Simulation summary

An F atom (bonded to Hf of the surface) of reacted XeF2 (split into Xe (on Hf) and 2 × F (on Hf)) on clean monoclinic HfO2(-111) surface (coverage 0.76 per nm²) was studied in HSE06 ΔSCF on r²SCAN+rVV10 geometries (remark: not checked against measurements; other products may be lower), where its F 1s core-level shift (CLS) from the line of F bound to Xe in gas-phase XeF2 equals -2.40 eV.
Within HSE06 ΔSCF on r²SCAN+rVV10 geometries, an F atom (bonded to Ge of the surface) of reacted NF3 (split into F2N (on Ge) and F (on Ge)) on Ge(100)-p(2×2) (clean, buckled dimers) (coverage 0.78 per nm²) (remark: not checked against measurements; other products may be lower) is found to have a F 1s core-level shift (CLS) from the line of F bound to N in gas-phase NF3 of -6.06 eV.